amorphous HfO2 MIM capacitor with Ru(0001) electrodes, model's 21 Hf atoms bonded to seven O in the amorphous HfO2 in a stack | PBEsol on r²SCAN geometries (remark: atoms' shifts narrowly missed their lab check; one small model of the interface; the stack has a lower, rebuilt form; the shift's zero is unsure by a few tenths of an eV; the frozen core made Hf's shifts 21% too large in test molecules) | average initial-state Hf 4f binding energy minus the mean value in the amorphous HfO2 layer 3–5.5 Å from the metal 0.11 eV | lowest hafnium 4f core-level binding-energy shift (initial state) from the average over the amorphous HfO2 region 3 to 5.5 Å from the metal -0.46 eV | highest initial-state Hf 4f chemical shift referenced to the mean peak position in amorphous HfO2 between 3 and 5.5 Å from the metal 0.72 eV
Hf0.5Zr0.5O2/SiO2 (IL)/Si(001), model's 6 Hf atoms bonded to seven O in the amorphous Hf0.5Zr0.5O2 in a stack | PBEsol on HSE06 geometries (remark: atoms' shifts narrowly missed their lab check; one small model of the interface; the frozen core made Hf's shifts 21% too large in test molecules) | average initial-state Hf 4f core-level shift relative to the mean binding energy inside the amorphous Hf0.5Zr0.5O2 -0.01 eV | minimum initial-state ΔBE(Hf 4f) vs. mean line in the a-Hf0.5Zr0.5O2 interior -0.26 eV | max initial-state ΔE_B(Hf 4f) relative to the average E_B inside the amorphous Hf0.5Zr0.5O2 0.30 eV
Al-doped HfO2/SiO2 on Si(001), model's 15 Hf atoms bonded to six O in the amorphous HfO2 in a stack | PBEsol on HSE06 geometries (remark: atoms' shifts narrowly missed their lab check; one small model of the interface; the frozen core made Hf's shifts 21% too large in test molecules) | average initial-state Hf 4f core-level shift relative to the mean binding energy inside the amorphous HfO2 -0.04 eV | minimum initial-state ΔBE(Hf 4f) vs. mean line in the a-HfO2 interior -0.50 eV | max initial-state ΔE_B(Hf 4f) relative to the average E_B inside the amorphous HfO2 0.31 eV
o-Hf0.5Zr0.5O2 layer with a TiN(111) electrode on each side, model's 9 Hf atoms bonded to six O in the orthorhombic Hf0.5Zr0.5O2 in a stack | PBEsol on r²SCAN geometries (remark: atoms' shifts narrowly missed their lab check; one small model of the interface; the stack's own moments are left out; the shift's zero is unsure by a few tenths of an eV; the frozen core made Hf's shifts 21% too large in test molecules) | mean initial-state Hf 4f binding-energy shift (relative to the mean line 3 to 5.5 Å from the metal in the orthorhombic Hf0.5Zr0.5O2) -0.05 eV | lowest initial-state Hf 4f binding-energy shift (relative to the mean line 3 to 5.5 Å from the metal in the orthorhombic Hf0.5Zr0.5O2) -0.26 eV | highest initial-state Hf 4f binding-energy shift (relative to the mean line 3 to 5.5 Å from the metal in the orthorhombic Hf0.5Zr0.5O2) 0.08 eV
HfO2 film on the Si(001) substrate, model's 3 Hf atoms bonded to eight O in the amorphous HfO2 in a stack | PBEsol on HSE06 geometries (remark: atoms' shifts narrowly missed their lab check; one small model of the interface; the frozen core made Hf's shifts 21% too large in test molecules) | average initial-state Hf 4f core-level shift relative to the mean binding energy inside the amorphous HfO2 0.09 eV | minimum initial-state ΔBE(Hf 4f) vs. mean line in the a-HfO2 interior 0.00 eV | max initial-state ΔE_B(Hf 4f) relative to the average E_B inside the amorphous HfO2 0.21 eV
monoclinic HfO2(010) between TiN(001) electrodes with 3.7 more O per nm², model's 40 Hf atoms bonded to seven O in the monoclinic HfO2(010) in a stack | PBEsol on r²SCAN geometries (remark: atoms' shifts narrowly missed their lab check; one small model of the interface; the shift's zero is unsure by a few tenths of an eV; the frozen core made Hf's shifts 21% too large in test molecules) | mean ΔE_B(Hf 4f) (initial state, relative to mean E_B at 3–5.5 Å from the metal in monoclinic HfO2(010)) -0.04 eV | lowest initial-state Hf 4f XPS chemical shift, referenced to the average peak position in monoclinic HfO2(010) between 3 and 5.5 Å from the metal -0.27 eV | max. initial-state Hf 4f BE shift vs. the mean line in m-HfO2(010) 3–5.5 Å from the metal 0.10 eV
TaN(001)/monoclinic HfO2(001)/TaN(001), model's 2 Hf atoms bonded to four O and one N in the monoclinic HfO2(001) in a stack | PBEsol on r²SCAN geometries (remark: atoms' shifts narrowly missed their lab check; one small model of the interface; the stack has a lower, rebuilt form; the shift's zero is unsure by a few tenths of an eV; the frozen core made Hf's shifts 21% too large in test molecules) | mean ΔE_B(Hf 4f) (initial state, relative to mean E_B at 3–5.5 Å from the metal in monoclinic HfO2(001)) -0.05 eV | lowest initial-state Hf 4f XPS chemical shift, referenced to the average peak position in monoclinic HfO2(001) between 3 and 5.5 Å from the metal -0.22 eV | max. initial-state Hf 4f BE shift vs. the mean line in m-HfO2(001) 3–5.5 Å from the metal 0.12 eV
monoclinic HfO2(010) between Mo(110) electrodes, model's 3 Hf atoms bonded to five O and one Mo in the monoclinic HfO2(010) in a stack | PBEsol on r²SCAN geometries (remark: atoms' shifts narrowly missed their lab check; one small model of the interface; the shift's zero is unsure by a few tenths of an eV; the frozen core made Hf's shifts 21% too large in test molecules) | mean ΔE_B(Hf 4f) (initial state, relative to mean E_B at 3–5.5 Å from the metal in monoclinic HfO2(010)) -0.50 eV | lowest initial-state Hf 4f XPS chemical shift, referenced to the average peak position in monoclinic HfO2(010) between 3 and 5.5 Å from the metal -0.57 eV | max. initial-state Hf 4f BE shift vs. the mean line in m-HfO2(010) 3–5.5 Å from the metal -0.44 eV
monoclinic HfO2(010) between W(110) electrodes, model's 2 Hf atoms bonded to four O and three W in the monoclinic HfO2(010) in a stack | PBEsol on r²SCAN geometries (remark: atoms' shifts narrowly missed their lab check; one small model of the interface; the shift's zero is unsure by a few tenths of an eV; the frozen core made Hf's shifts 21% too large in test molecules) | mean ΔE_B(Hf 4f) (initial state, relative to mean E_B at 3–5.5 Å from the metal in monoclinic HfO2(010)) 0.17 eV | lowest initial-state Hf 4f XPS chemical shift, referenced to the average peak position in monoclinic HfO2(010) between 3 and 5.5 Å from the metal 0.08 eV | max. initial-state Hf 4f BE shift vs. the mean line in m-HfO2(010) 3–5.5 Å from the metal 0.26 eV
bilayer of a-HfO2 on top of a-InGaZn4O7, model's 19 Hf atoms bonded to six O in the amorphous HfO2 in a stack | PBEsol on HSE06 geometries (remark: atoms' shifts narrowly missed their lab check; one small model of the interface; the frozen core made Hf's shifts 21% too large in test molecules) | average initial-state Hf 4f core-level shift relative to the mean binding energy inside the amorphous HfO2 -0.12 eV | minimum initial-state ΔBE(Hf 4f) vs. mean line in the a-HfO2 interior -0.68 eV | max initial-state ΔE_B(Hf 4f) relative to the average E_B inside the amorphous HfO2 0.27 eV
interface model of orthorhombic HfO2(100) on a-Al2O3, model's 2 Hf atoms bonded to six O in the orthorhombic HfO2 in a stack | PBEsol on HSE06 geometries (remark: atoms' shifts narrowly missed their lab check; one small model of the interface; the frozen core made Hf's shifts 21% too large in test molecules) | mean initial-state Hf 4f binding-energy shift (relative to the mean line inside the orthorhombic HfO2) -0.34 eV | lowest initial-state Hf 4f binding-energy shift (relative to the mean line inside the orthorhombic HfO2) -0.43 eV | highest initial-state Hf 4f binding-energy shift (relative to the mean line inside the orthorhombic HfO2) -0.25 eV
monoclinic HfO2(010) between Pt(111) electrodes, model's 5 Hf atoms bonded to six O and one Pt in the monoclinic HfO2(010) in a stack | PBEsol on r²SCAN geometries (remark: atoms' shifts narrowly missed their lab check; one small model of the interface; the shift's zero is unsure by a few tenths of an eV; the frozen core made Hf's shifts 21% too large in test molecules) | mean ΔE_B(Hf 4f) (initial state, relative to mean E_B at 3–5.5 Å from the metal in monoclinic HfO2(010)) 0.17 eV | lowest initial-state Hf 4f XPS chemical shift, referenced to the average peak position in monoclinic HfO2(010) between 3 and 5.5 Å from the metal 0.04 eV | max. initial-state Hf 4f BE shift vs. the mean line in m-HfO2(010) 3–5.5 Å from the metal 0.32 eV
bilayer of a-HfO2 on top of a-InGaZnO4, model's 2 Hf atoms bonded to five O in the amorphous HfO2 in a stack | PBEsol on HSE06 geometries (remark: atoms' shifts narrowly missed their lab check; one small model of the interface; the frozen core made Hf's shifts 21% too large in test molecules) | average initial-state Hf 4f core-level shift relative to the mean binding energy inside the amorphous HfO2 -0.15 eV | minimum initial-state ΔBE(Hf 4f) vs. mean line in the a-HfO2 interior -0.23 eV | max initial-state ΔE_B(Hf 4f) relative to the average E_B inside the amorphous HfO2 -0.07 eV
amorphous HfO2 film with Ti3AlC(001) top and bottom electrodes, model's 29 Hf atoms bonded to seven O in the amorphous HfO2 in a stack | PBEsol on r²SCAN geometries (remark: atoms' shifts narrowly missed their lab check; one small model of the interface; the stack's own moments are left out; the shift's zero is unsure by a few tenths of an eV; the frozen core made Hf's shifts 21% too large in test molecules) | average initial-state Hf 4f binding energy minus the mean value in the amorphous HfO2 layer 3–5.5 Å from the metal 0.00 eV | lowest hafnium 4f core-level binding-energy shift (initial state) from the average over the amorphous HfO2 region 3 to 5.5 Å from the metal -0.60 eV | highest initial-state Hf 4f chemical shift referenced to the mean peak position in amorphous HfO2 between 3 and 5.5 Å from the metal 0.66 eV
pair of (001) TiN electrodes separated by amorphous HfO2 and amorphous SiO2 (stack enriched in O by 1.7 atoms/nm²), model's 2 Hf atoms bonded to eight O in the amorphous HfO2 in a stack | PBEsol on r²SCAN geometries (remark: atoms' shifts narrowly missed their lab check; one small model of the interface; the shift's zero is unsure by a few tenths of an eV; the frozen core made Hf's shifts 21% too large in test molecules) | average initial-state Hf 4f binding energy minus the mean value in the amorphous HfO2 layer 3–5.5 Å from the metal -0.02 eV | lowest hafnium 4f core-level binding-energy shift (initial state) from the average over the amorphous HfO2 region 3 to 5.5 Å from the metal -0.09 eV | highest initial-state Hf 4f chemical shift referenced to the mean peak position in amorphous HfO2 between 3 and 5.5 Å from the metal 0.04 eV